DFT results

DFT-PBE gives Sr$_{2}$NbTiO$_{6}$ [P4/mmm] (ε_[001] = -0.8%, uniaxial) a DOS within ~0.2 eV of E$_{F}$ of 0.206 states/eV per atom, an elastic strain energy of 0.834 meV per atom and an axial stress under uniaxial loading (tensile positive) of -2.388 GPa. DFT (LDA) predicts that ScInN$_{2}$ [C2/m] (uniaxial [001] strain of +1.6%, laterally clamped) has a m$_{h}$* (harmonic average over directions) of 0.533 m_e. DFT-PBE gives an atomically thin sheet of boron antimonide (BSb) a mean nearest-neighbour distance of 2.152 angstrom, a geometric thickness (center to center of the outermost atoms) of 0.000 angstrom, a lattice constant a of 3.728 angstrom and a ⟨d⟩ from the Sb site to its 3 NNs of 2.152 angstrom. DFT-PBE predicts that diplatinum silicide (Pt$_{2}$Si) [I4/mmm] ((001) biaxial strain, ε$_{∥}$ = +1%, ε$_{⊥}$ = 0) has a DOS within ~0.2 eV of E$_{F}$ of 0.281 states/eV per atom, a Fermi velocity averaged over the Fermi surface of 9.519 10⁵ m/s, an elastic strain energy of 4.776 meV per atom and an avg. in-plane stress (+ = tension) of 4.639 GPa.